Computed values

We ran r²SCAN (on a learned potential's structures, which DFT didn't relax again where its forces were small, with any size correction from that potential's own relaxations) on Li3La3Te2O12 [Ia-3d] (ion: O, by: vacancy, directions: 1) and found that its O vacancy migration barrier along the lowest-energy path is 1.58 eV.
When ZnNiGeO4 [Imma] (ion: O, by: vacancy, directions: 1) is calculated with r²SCAN+U (on a learned potential's structures, which DFT didn't relax again where its forces were small, with any size correction from that potential's own relaxations) (remark: here with no correction for the supercell's size), the O vacancy migration barrier along the lowest-energy path is 1.24 eV.
When ThSn2O4 [I4/mmm] (ion: O, by: vacancy, directions: 1) is calculated with r²SCAN+rVV10 (on a learned potential's structures, which DFT didn't relax again where its forces were small, with any size correction from that potential's own relaxations), the O vacancy migration barrier along the lowest-energy path is 0.09 eV.
When Cu3HfTa3O11 [C2/c] is calculated with r²SCAN+U (on a learned potential's structures, which DFT didn't relax again where its forces were small, with any size correction from that potential's own relaxations) (remark: here with no correction for the supercell's size), the O vacancy migration barrier along the lowest-energy path is 0.60 eV.